Computed values

Q: What does r²SCAN+rVV10 give for Cs2ThAt6 (Fm-3m, No. 225)?
A: The electron density of states mass is 5.8 m_e, the effective density of conduction states at 300 K is 3.5e+20 per cm³, the distance to the next conduction band is 0.00 eV, the hole mass is 0.96 m_e, the hole density of states mass is 4.0 m_e and the effective density of valence states at 300 K is 2e+20 per cm³.

Q: What does r²SCAN+rVV10 give for Cs3TlU2Se6 (C2/m, No. 12)?
A: The electrons per atom (filled shells, Cs 5p) is 6.0, the band centre from the valence band top (filled shells, Cs 5p) is -9.13 eV, the electrons per atom (filled shells, Tl 6s) is 1.9, the band centre from the valence band top (filled shells, Tl 6s) is -4.53 eV, the electrons per atom (filled shells, Tl 6p) is 1.0 and the electrons per atom (filled shells, U 6d) is 2.3.

Q: What does r²SCAN+rVV10 give for C14H7N4O12Rb (P-1, No. 2)?
A: The electrons per atom (filled shells, Rb 4p) is 6.0, the band centre from the valence band top (filled shells, Rb 4p) is -8.31 eV, the electrons per atom (filled shells, C 2p) is 2.5, the band centre from the valence band top (filled shells, C 2p) is -4.81 eV, the electrons per atom (filled shells, O 2p) is 4.5 and the band centre from the valence band top (filled shells, O 2p) is -3.21 eV.

Task: estimate the r²SCAN result for Sr2RhAuN (P4/mmm, No. 123).
Answer: bulk modulus 74 GPa